Simulation summary

SevenNet-0 (machine-learned potential) run on CaBaHfZrO6 [Pm, No. 6] (remark: doubtful: the cell and its end members may not have kept one structure) finished: alloy formation enthalpy from the Amm2 parent compounds CaBaHf2O6 and CaBaZr2O6 = 0.449 meV atom⁻¹